Ti6NiIn2 [P-62m, No. 189] by r2SCAN => states at the Fermi level per eV per atom of its element (Ti 3d) 0.73, states at the Fermi level per eV per atom of its element (Ni 3d) 0.29, states at the Fermi level per eV per atom of its element (In 5s) 0.008, states at the Fermi level per eV per atom of its element (In 5p) 0.13
HfRhPdAu [Pmmm, No. 47] by r2SCAN => states at the Fermi level per eV per atom of its element (Hf 5d) 0.13, states at the Fermi level per eV per atom of its element (Rh 4d) 0.035, states at the Fermi level per eV per atom of its element (Pd 4d) 0.076, states at the Fermi level per eV per atom of its element (Au 5d) 0.027
ScMg2Ge [P4/mmm, No. 123] by r2SCAN => states at the Fermi level per eV per atom of its element (Sc 3d) 0.89, states at the Fermi level per eV per atom of its element (Ge 4s) 0.002, states at the Fermi level per eV per atom of its element (Ge 4p) 0.13
PdAgZn4 [C2/m, No. 12] by r2SCAN => states at the Fermi level per eV per atom of its element (Pd 4d) 0.15, states at the Fermi level per eV per atom of its element (Ag 4d) 0.033, states at the Fermi level per eV per atom of its element (Zn 3d) 0.005